DFT results

Sr on Si's site in 3C-SiC (space group F-43m) (charge +2, 2 unpaired electrons) was studied in PBEsol (remark: its small supercell probably lowers the symmetry; from a small supercell, whose images affect the defect strongly), where its minimum strontium–carbon separation r_min equals 2.31 angstrom, its Sr–C stretching force constant for the nearest C atom equals 7.3 eV/Å², its strontium–carbon separation for the 2nd to 3rd closest neighbouring carbon atoms equals 2.33 angstrom, its k_stretch(Sr–C) for the 2nd–3rd closest C atoms to Sr equals 7.2 eV/Å², its d(Sr–C) for the 4th nearest C atom equals 2.36 angstrom and its Sr–C stretching force constant for the 4th nearest C atom equals 6.7 eV/Å².